1. delafossite O2PdRh: PBEsol+DMFT largest lasting magnetic moment of any d shell in the paramagnetic regime 0.108 Bohr magnetons, largest instantaneous d-shell magnetic moment 1.032 Bohr magnetons, quasiparticle mass enhancement 1.288
2. CHf2N3Nb2 in P2/m, (110) slab, 5.3 Å film: PBEsol+DMFT largest lasting magnetic moment of any d shell in the paramagnetic regime 0.053 Bohr magnetons, largest instantaneous d-shell magnetic moment 1.594 Bohr magnetons, quasiparticle mass enhancement 1.052
3. Hf4Mn in I4/m: PBEsol+DMFT largest lasting magnetic moment of any d shell in the paramagnetic regime 0.158 Bohr magnetons, largest instantaneous d-shell magnetic moment 1.779 Bohr magnetons, quasiparticle mass enhancement 1.055
4. full-Heusler Co2GaMn: PBEsol+DMFT largest lasting magnetic moment of any d shell in the paramagnetic regime 3.246 Bohr magnetons, largest instantaneous d-shell magnetic moment 3.467 Bohr magnetons
5. CoLaNi in P-6m2, neutral nickel-on-cobalt antisite defect (Ni_Co), 24-atom cell: PBEsol+DMFT largest lasting magnetic moment of any d shell in the paramagnetic regime 0.489 Bohr magnetons, largest instantaneous d-shell magnetic moment 1.508 Bohr magnetons
6. AlNiY2 in P4/mmm: PBEsol+DMFT largest lasting magnetic moment of any d shell in the paramagnetic regime 0.115 Bohr magnetons, largest instantaneous d-shell magnetic moment 1.026 Bohr magnetons, quasiparticle mass enhancement 1.155
7. CoCrV2 in P4/mmm: PBEsol+DMFT largest lasting magnetic moment of any d shell in the paramagnetic regime 0.466 Bohr magnetons, largest instantaneous d-shell magnetic moment 1.891 Bohr magnetons, quasiparticle mass enhancement 1.517
8. Cu2O5W in C2/m, nitrogen on the oxygen site (N_O) (4-fold site), 1 in 20: PBEsol+DMFT largest lasting magnetic moment of any d shell in the paramagnetic regime 0.879 Bohr magnetons, largest instantaneous d-shell magnetic moment 0.958 Bohr magnetons
9. β-cobalt(II) pyroarsenate in C2/m, (110) slab, 14.9 Å film: PBEsol+DMFT largest lasting magnetic moment of any d shell in the paramagnetic regime 2.928 Bohr magnetons, largest instantaneous d-shell magnetic moment 2.944 Bohr magnetons
10. Br6CsMnY in P312, (11-20) slab, 10.5 Å film: PBEsol+DMFT largest lasting magnetic moment of any d shell in the paramagnetic regime 4.877 Bohr magnetons, largest instantaneous d-shell magnetic moment 4.889 Bohr magnetons
11. Fe2Pt in I41/amd, (001) surface, 5.6 Å film: PBEsol+DMFT largest lasting magnetic moment of any d shell in the paramagnetic regime 2.639 Bohr magnetons, largest instantaneous d-shell magnetic moment 2.840 Bohr magnetons
12. AgIn2MnTe4 in I-42m, iron on the manganese site (Fe_Mn), 1 in 4: PBEsol+DMFT largest lasting magnetic moment of any d shell in the paramagnetic regime 4.109 Bohr magnetons, largest instantaneous d-shell magnetic moment 4.162 Bohr magnetons
13. AlMnTe4 in P2/m: PBEsol+DMFT largest lasting magnetic moment of any d shell in the paramagnetic regime 3.240 Bohr magnetons, largest instantaneous d-shell magnetic moment 3.446 Bohr magnetons
14. CoRu3Sc2 in R-3m, iron on the cobalt site (Fe_Co), 1 in 4: PBEsol+DMFT largest lasting magnetic moment of any d shell in the paramagnetic regime 1.698 Bohr magnetons, largest instantaneous d-shell magnetic moment 2.315 Bohr magnetons
15. Ti3Cr2N5 in Immm, (001) surface, 14.6 Å film: PBEsol+DMFT largest lasting magnetic moment of any d shell in the paramagnetic regime 2.248 Bohr magnetons, largest instantaneous d-shell magnetic moment 2.683 Bohr magnetons
16. Co2Ir in C2/m, (001) slab, 11.6 Å film: PBEsol+DMFT largest lasting magnetic moment of any d shell in the paramagnetic regime 0.911 Bohr magnetons, largest instantaneous d-shell magnetic moment 1.683 Bohr magnetons, quasiparticle mass enhancement 2.089